Simulation summary

With AM05, we obtain for Pb2 Ru3 Se2 (R-3m, #166) a net moment of 0.14 μB/atom.
With GGA-PBE, we obtain for Fe2 Pd3 Pt3 (P4mm, #99) a net moment of 1.08 μB/atom.